Computed values

Calculations on Ca₃Hf₂Ta₂O₁₂ in No. 201 with DFT (r2SCAN) yield a density ρ of 6.89 g/cm³ and a cohesive energy per atom of 7.09 eV per atom.